{"formula": "Al3O6V", "sg": "R3, No. 146", "case": "ε_biax = -2% in the (0001) plane", "xc": "PET-OMat-S+D3(BJ) (machine-learned potential)", "strain-induced change in total energy [meV atom⁻¹]": 11.67, "average in-plane stress (tensile positive) [GPa]": -10.60}
{"formula": "HfSSe", "sg": "P3m1, No. 156", "case": "+1% (0001) biaxial strain, out-of-plane dimension fixed", "xc": "PET-OMAD-S+D3(BJ) (machine-learned potential)", "strain-induced change in total energy [meV atom⁻¹]": 2.023, "average in-plane stress (tensile positive) [GPa]": 1.490}
{"formula": "lanthanum yttrium oxide (LaYO3)", "sg": "P3m1, No. 156", "case": "ε_biax = +2.25% in the (10-10) plane", "xc": "MACE-MPA-0 (machine-learned potential)", "strain-induced change in total energy [meV atom⁻¹]": 2.062, "average in-plane stress (tensile positive) [GPa]": 1.222}
{"formula": "MoSi6TaW", "sg": "Cm, No. 8", "case": "+1.5% [100]/[010] shear strain", "xc": "SevenNet-0 (machine-learned potential)", "strain-induced change in total energy [meV atom⁻¹]": 0.512, "shearing stress [GPa]": 0.815}